PET-OMat-S (machine-learned potential) gives SrGa5 (P6/mmm) an atomic volume of 21.9 Å³/atom.
HSE06 predicts that the (010) surface of Cu2CdSiSSe3 (Cm) (4.0 Å film) has a nearest-neighbor distance averaged over all atoms of 2.273 Å, a slab thickness between the outermost nuclei of 3.771 Å and a minimum interatomic distance of 2.182 Å.
PBEsol gives Hg substituting for Cd in CdZnSi2P4 (I-4) (1 in 5) a substitutional energy of 0.37 eV.
PBEsol predicts that an antimony atom occupying a chromium lattice site in L12 CrPt3 (1 in 8) (remark: doubtful) has a net magnetic moment of the simulation cell (spin only) of 19.56 μB.
PBEsol predicts that a titanium atom occupying an iridium lattice site in D019 MoIr3 (1 in 18) has a substitutional energy of -0.69 eV.
MACE-MPA-0 (machine-learned potential) gives Co5Pt2 (C2/m) a formation enthalpy of -0.06 eV/atom.
r2SCAN+SOC gives BaPtZnIn (R3m) an atomic volume of 26.6 Å³/atom.
PBEsol predicts that a tin atom occupying an aluminum lattice site in MgZr6Al (P4/mmm) (1 in 4) has a DOS near E_F (about ±0.4 eV) of 0.932 states/eV per atom.